{"formula": "Zr(PO4)F", "sg": "C2/c", "case": "missing fluorine atom", "xc": "r²SCAN with HSE06 band edges", "remark": "further charges may be stable", "E(+/0) - E_VBM [eV]": 4.39, "donor ionization energy (+/0) [eV]": 1.75, "acceptor ionization energy (0/-) [eV]": 4.96, "E_CBM - E(0/-) [eV]": 1.17}
{"formula": "Cd4Te3S", "sg": "Pmn2_1", "case": "fluorine-on-sulfur substitution", "xc": "r²SCAN+rVV10 with HSE06 band edges", "E(+/-) - E_VBM [eV]": 1.22, "E_CBM - E(+/-) [eV]": 0.42}
{"formula": "magnesium tungsten oxide (Mg3WO6)", "sg": "R-3", "case": "carbon-on-oxygen substitution, 18f site at (0.02, 0.19, 0.89)", "xc": "HSE06", "remark": "further charges may be stable", "E(4+/+) - E_VBM [eV]": 3.01, "E_CBM - E(4+/+) [eV]": 1.79, "E(+/0) - E_VBM [eV]": 3.33, "donor ionization energy (+/0) [eV]": 1.48, "E(0/2-) - E_VBM [eV]": 3.46, "E_CBM - E(0/2-) [eV]": 1.35}
{"formula": "ZnInGaO4 (indium gallium zinc oxide)", "sg": "R3m", "case": "tungsten-on-indium substitution", "xc": "HSE06", "remark": "further charges may be stable", "E(3+/2+) - E_VBM [eV]": 1.73, "E_CBM - E(3+/2+) [eV]": 1.30, "E(2+/+) - E_VBM [eV]": 2.49, "E_CBM - E(2+/+) [eV]": 0.54}
{"formula": "zincite (zinc oxide)", "case": "complex of a sulfur-on-oxygen substitution and a lithium-on-zinc substitution", "xc": "PBE0", "remark": "Li_Zn–S_O(+5) can rearrange into a lower defect; Li_Zn–S_O(+5) may not be converged; Li_Zn–S_O(+3) has rearranged away from the named sites; Li_Zn–S_O(+3) may not be converged", "E(5+/3+) - E_VBM [eV]": 0.62}
{"formula": "Au(SeO3)Cl", "sg": "P-1", "case": "sulfur-on-chlorine substitution, lattice site 2i, frac. coords [0.27, 0.2, 0.43]", "xc": "r²SCAN+rVV10 with HSE06 band edges", "E(+/0) - E_VBM [eV]": 1.06, "donor ionization energy (+/0) [eV]": 1.69, "acceptor ionization energy (0/-) [eV]": 2.41, "E_CBM - E(0/-) [eV]": 0.35}
{"formula": "zinc beryllium telluride (Zn3BeTe4)", "sg": "P-43m", "case": "lithium-on-beryllium substitution", "xc": "HSE06", "acceptor ionization energy (0/-) [eV]": 0.10, "E_CBM - E(0/-) [eV]": 2.68}
{"formula": "HfZrO4 (HZO)", "sg": "Pc", "case": "complex of a silicon-on-hafnium substitution and a fluorine-on-oxygen substitution, ordered alloy", "xc": "HSE06", "remark": "some electrons of F_O–Si_Hf(-2) may be the host's own", "E(-/2-) - E_VBM [eV]": 5.10, "E_CBM - E(-/2-) [eV]": 0.48}